First-principles data

## F_N in the TiN(001)–m-HfO2(010)–TiN(001) capacitor stack with 3.7 surplus O per nm², electrode plane in contact with the oxide, interface 1, first shell of 5 Ti, defect coverage 9.4×10¹³ cm⁻²
LAK results
remark: one site in one model
net atomic charge of F from Bader analysis: -0.87 e